Simulation summary

| Formula | Space group | System | Theory | Median free path (heat carriers) [nm] | Median speed (heat carriers) [km/s] | Median lifetime (heat carriers) [ps] |
|---|---|---|---|---|---|---|
| trigonal LiSAF | P-31c | at 300 K | DFT (r2SCAN) | 16 | 3.5 | 4.5 |
| monoclinic Ba5SrS6 | C2/m | at 300 K | r²SCAN+rVV10 | 88 | 2.1 | 35 |
| orthorhombic Al5As3S3 | Pmm2 | at 600 K | DFT (r2SCAN) | 90 | 2.9 | 29 |
| triclinic NiCo5O12 | P-1 | at 600 K | r²SCAN+U+rVV10 | 37 | 5.1 | 7.0 |
| vysotskite (palladium sulfide) | - | at 300 K | DFT (r2SCAN) | 150 | 2.5 | 58 |
| rhombohedral zinc hexafluorostannate | R-3 | at 600 K | DFT (r2SCAN) | 6.5 | 2.7 | 2.4 |
| orthorhombic Ga4SnO7 | Pmn21 | at 600 K | DFT (r2SCAN) | 17 | 2.2 | 7.5 |
| trigonal CaMn2As2 | P-3m1 | at 600 K | DFT (r2SCAN) | 13 | 2.4 | 5.2 |
| K2Hg3Ge2S8 | C2 | at 300 K | r²SCAN+rVV10 | 21 | 1.4 | 16 |
| monoclinic Sr4CrMoO8 | C2/m | at 600 K | r²SCAN+U | 15 | 3.4 | 3.6 |
| trigonal CaSbAsO6 | P-31c | at 300 K | DFT (r2SCAN) | 41 | 3.3 | 13 |
| orthorhombic PdSn | Pnma | at 300 K | DFT (r2SCAN) | 13 | 2.0 | 6.4 |